Computed values

1. 1T-niobium ditelluride, substitutional Sn on the Te site, 5.56% Sn: DFT (LDA) (remark: doubtful: the cells may differ in a second way, such as a distortion that only some of them made, so their differences needn't come from the stated change) density of states within about 0.4 eV of the Fermi level 0.521 states/eV per atom
2. Hf2Zr2Co2In5 (P2/m, no. 10), neutral Zr vacancy defect, 33-atom cell: DFT-HSE06 density of states within about 0.4 eV of the Fermi level 0.431 states/eV per atom
3. Ta3WS6Se2 (Imm2, no. 44), substitutional P on the Se site, 1 in 4: r2SCAN+D3(BJ) density of states within about 0.4 eV of the Fermi level 0.458 states/eV per atom
4. Sc12FeAl3 (P4/mmm, no. 123): DFT (LDA) density of states within about 0.4 eV of the Fermi level 1.326 states/eV per atom, spin polarisation near the Fermi level -3.40 %, largest spin moment on one atom 2.060 μB